When C₂₈H₂₆Si₂ (space group P1̄) is calculated with DFT-LDA (remark: doubtful: it includes the strain energy of another functional's geometry), the ΔEf is 0.02 eV/atom. We ran GGA-PBEsol on Ta3NbRu3Co (space group Amm2) (+4.5% shear strain between [100] and [001]) (remark: doubtful: the average over energy may be far from the value at the Fermi level itself, and can even change the other way) and found that its density of electronic states g(E) within roughly 0.2 eV on either side of the Fermi level is 0.929 states/eV per atom.